optB86b-vdW on r2SCAN geometries predicts that Sn interstitial migration in tantalum hemicarbide in P-3m1 (remark: not checked against measurements) has a migration barrier (within the (001) plane) of 3.04 eV, a upper bound on the migration barrier (in all three dimensions) of 3.99 eV and a solution energy at the highest saddle (against bulk Sn) of 11.39 eV.

DFT (r2SCAN) gives K migration by the vacancy mechanism in MoP in P-6m2 (on Mo's site, paired with a vacancy of Mo) (remark: not checked against measurements; a structure wasn't relaxed in its final electronic state; an upper bound; activation energies built on it missed their lab check) a migration barrier (within the (001) plane) of 3.97 eV, a upper bound on the migration barrier (in all three dimensions) of 5.39 eV and a top of the highest hop in which the guest moves (above the lowest guest-vacancy pair) of 0.56 eV.

DFT (PBEsol) gives Zr-vacancy-assisted migration of Zr-site Ge in rock-salt zirconium mononitride (path: the lowest for long-range travel) (remark: not checked against measurements) a migration barrier of 3.28 eV.

DFT (r2SCAN) predicts that Zr migration by the vacancy mechanism in theta-TaN in P-6m2 (path: the lowest for long-range travel, on Ta's site, paired with a vacancy of Ta) (remark: not checked against measurements) has a migration barrier of 4.12 eV.

RPBE on r2SCAN geometries gives Pt migration by the vacancy mechanism in NbC in Fm-3m (on C's site, paired with a vacancy of C) (remark: not checked against measurements; the ideal crystal is unstable in this method; activation energies built on it missed their lab check) a migration barrier (in all three dimensions) of 2.88 eV and a top of the highest hop in which the guest moves (above the lowest guest-vacancy pair) of 2.34 eV.

DFT (PBEsol) predicts that diffusion of the pair of substitutional S and a vacancy on Al sites along the Σ5 (310)[001] symmetric tilt grain boundary in CsCl-type RhAl (remark: not checked against measurements) has a migration barrier (along [001]) of 1.60 eV, a migration barrier (along [1-30]) of 4.41 eV, a migration barrier in the easiest direction minus the bulk's of -0.52 eV and a migration barrier in the easiest direction minus the bulk's, plus the segregation energy of -2.86 eV.

DFT (r2SCAN) gives Mn migration by the vacancy mechanism in Zr in P63/mmc (on Zr's site, paired with a vacancy of Zr) (remark: not checked against measurements) a migration barrier (within the (001) plane) of 0.98 eV, a upper bound on the migration barrier (in all three dimensions) of 1.04 eV, a top of the highest hop in which the guest moves (above the lowest guest-vacancy pair) of 0.98 eV and a solute-vacancy binding energy (positive if they attract) of 0.01 eV.

hybrid DFT (HSE06) gives La interstitial migration in zinc-blende ZnS (path: the lowest for long-range travel, charge +3) (remark: not checked against measurements) a migration barrier of 0.85 eV, a migration volume (positive if pressure raises the barrier) of 3.1 Å³, a slope of the migration barrier with tensile biaxial strain in the (001) plane (minimum over orientations) of -15 meV/%, a slope of the migration barrier with tensile biaxial strain in the (001) plane (maximum over orientations) of -8 meV/%, a slope of the migration barrier with tensile strain under uniaxial stress along [110] (minimum over orientations) of -43 meV/% and a slope of the migration barrier with tensile strain under uniaxial stress along [110] (maximum over orientations) of 31 meV/%.

DFT (PBEsol) predicts that Br interstitial migration in boron nitride in F-43m (path: the lowest for long-range travel, charge -1) (remark: not checked against measurements) has a migration barrier of 3.66 eV.

PBEsol on r2SCAN geometries predicts that vacancy-mediated migration of Au in titanium silicocarbide in P6_3/mmc (on the Si sublattice, in a pair with one Si vacancy) (remark: not checked against measurements; activation energies built on it missed their lab check) has a migration barrier (within the (001) plane) of 0.66 eV and a top of the highest hop in which the guest moves (above the lowest guest-vacancy pair) of 0.26 eV.

DFT (r2SCAN) gives Cl migration by the interstitial mechanism in zinc-blende InP in F-43m (path: the lowest for long-range travel, charge -1) a migration barrier of 0.89 eV.

DFT (r2SCAN) gives diffusion of the interstitial C along the (114)[1-10] symmetric tilt grain boundary in C11b WSi2 (remark: not checked against measurements) a migration barrier (along [1-10]) of 1.72 eV, a migration barrier (along [22-1]) of 1.72 eV, a migration barrier in the easiest direction minus the bulk's of 0.84 eV and a migration barrier in the easiest direction minus the bulk's, plus the segregation energy of -2.10 eV.

RPBE gives diffusion of the interstitial B in bulk NiAl (remark: the same calculation in r2SCAN missed its lab check) a migration barrier of 0.17 eV.

DFT (r2SCAN) predicts that vacancy-mediated migration of Si in iridium dioxide in P4_2/mnm (on the Ir sublattice, in a pair with one Ir vacancy) (remark: not checked against measurements; activation energies built on it missed their lab check) has a migration barrier (in all three dimensions) of 4.34 eV and a top of the highest hop in which the guest moves (above the lowest guest-vacancy pair) of 2.62 eV.

RPBE gives diffusion of the pair of substitutional P and a vacancy on Al sites along the coincidence interface of Al3Sc(111) with O-terminated α-quartz SiO2(0001) (3:4 coincidence cell, rotation angle 30°, SiO2 strained by 1.7% and 1.7%) (remark: the same calculation in r2SCAN missed its lab check; an idealized interface; a lower structure may exist) a migration barrier (along [10-1]) of 2.73 eV, a migration barrier (along [-12-1]) of 2.73 eV, a migration barrier in the easiest direction minus the bulk's of 1.65 eV and a migration barrier in the easiest direction minus the bulk's, plus the segregation energy of -1.31 eV.

RPBE on r2SCAN geometries predicts that vacancy-mediated migration of In in tantalum monocarbide in Fm-3m (on the C sublattice, in a pair with one C vacancy) (remark: not checked against measurements; activation energies built on it missed their lab check) has a migration barrier (in all three dimensions) of 2.86 eV and a top of the highest hop in which the guest moves (above the lowest guest-vacancy pair) of 2.71 eV.